Calculated properties

We ran HSE06 hybrid DFT on interstitial cobalt within the layer of free-standing single-layer 2H-WSe₂ (remark: the same atoms are lower as another defect; not checked against measurements) and found that its binding energy of the free neutral atom to the sheet (positive if bound) is -0.03 eV.
When an extra S atom at an in-layer interstitial site of free-standing ML 2H-MoS₂ at 2% compressive biaxial strain is calculated with HSE06 hybrid DFT (remark: the same atoms are lower as another defect; not checked against measurements), the binding energy of the free neutral atom to the sheet (positive if bound) is -4.77 eV.